Q: What does GGA-PBEsol give for the band of the bend of OH bonded to Hf (the lower in wavenumber of 2 such; one mode per cell) at the reacting site after the step O-Hf(NEtMe)(OH)2* + H2O → O-Hf(OH)3* + HNEtMe (earlier: Hf(NEtMe)4 binds at O-H and loses NEtMe as HNEtMe, then H2O replaces the grafted group's NEtMe with OH, releasing HNEtMe (twice)) on α-cristobalite SiO2(101) with 4.9 single silanols per nm² (1.6 nm² cell) (remark: not checked against measurements; the product may have lower forms; less sure, as it couples to atoms that were held)?
A: The infrared intensity (per cell, field normal to the surface) is 0.9 km/mol.